{"formula": "bare W(110) vs. amorphous Si3N4, NH2 and NH densities 4.3 and 4.3 nm⁻²", "case": "initial uptake of Mo(CO)6 after the inhibitor bis(dimethylamino)dimethylsilane (100 Pa; a full layer wherever it stays), precursor partial pressure 10 Pa", "xc": "transition-state theory on optB88-vdW//r2SCAN+rVV10 (no better than guessing on published processes)", "remark": "r2SCAN+rVV10 missed its lab check on sticking probabilities; first steps on ideal surfaces, not a film's selectivity; one patch of a glass that a learned potential made; the slab has a lower form; this approach missed its lab check on selectivity; uptake on W(110) is rough", "log10 of the W(110)/Si3N4 uptake rate ratio at 150 °C": 3.7, "log10 of the W(110)/Si3N4 uptake rate ratio at 250 °C": 2.6, "log10 of the W(110)/Si3N4 uptake rate ratio at 350 °C": 1.9}